{"formula": "Ba3GdInS6", "sg": "R-3c", "xc": "r2SCAN+rVV10", "ω_max [cm⁻¹]": 315, "average phonon wavenumber [cm⁻¹]": 159, "Debye temperature from the mean phonon frequency [K]": 305, "maximum phonon gap width Δω_max [cm⁻¹]": 0, "zero-point energy (ZPE) [meV/atom]": 29.6, "specific isochoric heat capacity c_v at T = 298 K [J g⁻¹ K⁻¹]": 0.295}
{"formula": "SrGe(BO3)2", "sg": "R-3", "case": "at 600 K", "xc": "r²SCAN", "phonon thermal conductivity along the a axis [W m-1 K-1]": 5.6, "κ_ph ∥ b [W m-1 K-1]": 5.6, "lattice part of the thermal conductivity along c [W m-1 K-1]": 3.2}
{"formula": "hafnon (HfSiO4)", "case": "at 600 K", "xc": "r²SCAN", "phonon thermal conductivity along the a axis [W m-1 K-1]": 9.1, "κ_ph ∥ b [W m-1 K-1]": 9.1, "lattice part of the thermal conductivity along c [W m-1 K-1]": 10}
{"formula": "AgSiBO4", "sg": "I-4", "xc": "r²SCAN", "remark": "signs depend on the cell's orientation", "electro-optic coefficient r51 [pm/V]": 0.63, "electro-optic coefficient r13 [pm/V]": 0.49, "electro-optic coefficient r63 [pm/V]": 0.18, "electro-optic coefficient r41 [pm/V]": 0.18}
{"formula": "NaYS2", "sg": "R-3m", "case": "at 300 K", "xc": "r²SCAN", "phonon thermal conductivity along the a axis [W m-1 K-1]": 5.9, "κ_ph ∥ b [W m-1 K-1]": 5.9, "lattice part of the thermal conductivity along c [W m-1 K-1]": 2.4}
{"formula": "MnSb2S4", "sg": "C2/m", "xc": "r2SCAN+rVV10", "remark": "without LO-TO splitting", "ω_max(Γ) [cm⁻¹]": 322}
{"formula": "CoPd2Te2", "sg": "Ibam", "xc": "r²SCAN", "Co root mean square displacement (1D RMSD) at 298 K [Å]": 0.079, "Pd root mean square displacement (1D RMSD) at 298 K [Å]": 0.098, "Te root mean square displacement (1D RMSD) at 298 K [Å]": 0.082}
{"formula": "BaCo3O6", "sg": "C2/m", "xc": "HSE", "high-frequency dielectric constant": 5.03, "refractive index (RI)": 2.24, "birefringence Δn": 0.607, "reflectance R (hν < E_g)": 0.147, "α_e [Å³ per formula unit]": 17.4}